Computed values

Formula  Symmetry  Functional  Result
triclinic C8H8BrNO4S  P-1, No. 2  HSE  theoretical minimum direct energy gap 4.81 eV; theoretical band gap including spin-orbit coupling 4.67 eV
Sc5Cu2Sb  I4/mcm  r²SCAN  Drude plasma frequency 1.92 eV; rms Fermi velocity ⟨v_F²⟩^(1/2) 1.59 ×10⁵ m/s; ρ_0λ product 23.7 ×10⁻¹⁶ Ω m²; smallest principal plasma frequency 1.66 eV; largest principal plasma frequency 2.37 eV; ρ_0λ along the best axis 17.2 ×10⁻¹⁶ Ω m²
orthorhombic PdPt14As  Amm2, No. 38  r²SCAN  EFG tensor eigenvalue V_zz for As 3.03 ×10²¹ V/m²; η of the EFG at As 0.48; magnitude of e²qQ/h at the As site 22.8 MHz; highest zero-field quadrupole resonance frequency of the As nuclei 11.8 MHz
orthorhombic Sc3Au2Sn  Cmmm, No. 65  r²SCAN  optical absorption per unit volume of a small spherical particle in water between 400 and 700 nm 17 μm²/μm³; optical absorption per unit volume of a small spherical particle in water between 700 and 1350 nm 7.8 μm²/μm³
Ba3(PO4)2  P21/c  r²SCAN  average QTAIM charge of Ba 1.67 e; average QTAIM charge of P 3.85 e; average QTAIM charge of O -1.59 e
tetragonal LaYScZn  P4mm, No. 99  r²SCAN  volume 26.6 A^3/atom
triclinic Co3OF5  P-1, No. 2  r2SCAN+U  local magnetic moment on O 0.34 Bohr magnetons
monoclinic KFe3(HAsO4)2(AsO4)2  C2/c, No. 15  r2SCAN+U  ΔE_f -1.56 eV atom⁻¹
monoclinic Mg2Cu4Zn3  C2/m, No. 12  r²SCAN  reflectivity at 450 nm 62 %; reflectivity at 550 nm 56 %; reflectivity at 633 nm 63 %; reflectivity at 650 nm 66 %
triclinic Sr4BiPt4O11  P-1, No. 2  r²SCAN  net magnetic moment μ 0.00 Bohr magnetons per atom
hexagonal Zr10Si3Sb3  P-62m, No. 189  r²SCAN  antimony 5p occupation number per atom 3.5; occupied Sb 5p band center relative to the Fermi level -4.01 eV
orthorhombic Pt13Cu3  Amm2, No. 38  r²SCAN  product of resistivity and electron mean free path along the least favourable axis 8.63 ×10⁻¹⁶ Ω m²
rhombohedral SrPd4Ga2Al  R-3m, No. 166  r²SCAN  palladium 4d occupation number per atom 9.4; occupied Pd 4d band center relative to the Fermi level -3.55 eV; gallium 4s occupation number per atom 1.2; occupied Ga 4s band center relative to the Fermi level -6.82 eV; gallium 4p occupation number per atom 2.3; occupied Ga 4p band center relative to the Fermi level -3.13 eV
tetragonal Cu4Al  I4/m, No. 87  r²SCAN  ε_2^inter(3 eV) 12; ε_2^inter(5 eV) 5.8
trigonal Lu2CH2  P-3m1, No. 164  r²SCAN  Lu 5d partial density of states at the Fermi level per eV per Lu atom 0.16; Lu 4f partial density of states at the Fermi level per eV per Lu atom 0.002; C 2p partial density of states at the Fermi level per eV per C atom 0.037; H 1s partial density of states at the Fermi level per eV per H atom 0.013
Ca2Au15In2  R-3m  r²SCAN  average Bader volume per Ca atom 14.6 Å^3; average Bader volume per Au atom 20.8 Å^3; average Bader volume per In atom 20.4 Å^3